Computed values

We ran r2SCAN+SOC on electrons as charge carriers in CrY₂N₄ in P2₁/m and found that its 900 K Seebeck coefficient when doped to 1e+18 carriers per cubic centimeter is -708 uV/K, its 900 K Seebeck coefficient when doped to 1e+19 carriers per cubic centimeter is -513 uV/K, its 900 K Seebeck coefficient when doped to 1e+20 carriers per cubic centimeter is -316 uV/K and its 900 K Seebeck coefficient when doped to 1e+21 carriers per cubic centimeter is -130 uV/K.

When electrons as charge carriers in Al₃LaSrO₇ in Cmm2 is calculated with HSE06+SOC, the 900 K Seebeck coefficient when doped to 1e+18 carriers per cubic centimeter is -546 uV/K, the 900 K Seebeck coefficient when doped to 1e+19 carriers per cubic centimeter is -350 uV/K and the 900 K Seebeck coefficient when doped to 1e+20 carriers per cubic centimeter is -168 uV/K.

We ran HSE06+SOC on electrons in β-MoSi2 in P6222 and found that its 900 K Seebeck coefficient when doped to 1e+18 carriers per cubic centimeter is -3 uV/K, its 900 K Seebeck coefficient when doped to 1e+19 carriers per cubic centimeter is -269 uV/K, its 900 K Seebeck coefficient when doped to 1e+20 carriers per cubic centimeter is -256 uV/K and its 900 K Seebeck coefficient when doped to 1e+21 carriers per cubic centimeter is -122 uV/K.

We ran r2SCAN+SOC on p-type transport in Al₂CuAgTe₄ in I-4 and found that its 900 K Seebeck coefficient when doped to 1e+18 carriers per cubic centimeter is 652 uV/K, its 900 K Seebeck coefficient when doped to 1e+19 carriers per cubic centimeter is 454 uV/K, its 900 K Seebeck coefficient when doped to 1e+20 carriers per cubic centimeter is 265 uV/K and its 900 K Seebeck coefficient when doped to 1e+21 carriers per cubic centimeter is 115 uV/K.

We ran r2SCAN+SOC on electrons in Ba4SeS3 in Cmmm and found that its 900 K Seebeck coefficient when doped to 1e+18 carriers per cubic centimeter is -645 uV/K, its 900 K Seebeck coefficient when doped to 1e+19 carriers per cubic centimeter is -447 uV/K, its 900 K Seebeck coefficient when doped to 1e+20 carriers per cubic centimeter is -254 uV/K and its 900 K Seebeck coefficient when doped to 1e+21 carriers per cubic centimeter is -94 uV/K.

We ran r2SCAN+SOC on electrons as charge carriers in wolframite-type NbGaO₄ and found that its 900 K Seebeck coefficient when doped to 1e+18 carriers per cubic centimeter is -784 uV/K, its 900 K Seebeck coefficient when doped to 1e+19 carriers per cubic centimeter is -586 uV/K, its 900 K Seebeck coefficient when doped to 1e+20 carriers per cubic centimeter is -389 uV/K and its 900 K Seebeck coefficient when doped to 1e+21 carriers per cubic centimeter is -202 uV/K.

We ran HSE06+SOC on electrons as charge carriers in Sn₂CaF₆ in P-1 and found that its 900 K Seebeck coefficient when doped to 1e+18 carriers per cubic centimeter is -707 uV/K, its 900 K Seebeck coefficient when doped to 1e+19 carriers per cubic centimeter is -509 uV/K, its 900 K Seebeck coefficient when doped to 1e+20 carriers per cubic centimeter is -314 uV/K and its 900 K Seebeck coefficient when doped to 1e+21 carriers per cubic centimeter is -139 uV/K.

We ran HSE06+SOC on electrons as charge carriers in Nb₂CuSrO₆F in I-4m2 and found that its 900 K Seebeck coefficient when doped to 1e+18 carriers per cubic centimeter is -638 uV/K, its 900 K Seebeck coefficient when doped to 1e+19 carriers per cubic centimeter is -445 uV/K, its 900 K Seebeck coefficient when doped to 1e+20 carriers per cubic centimeter is -247 uV/K and its 900 K Seebeck coefficient when doped to 1e+21 carriers per cubic centimeter is -67 uV/K.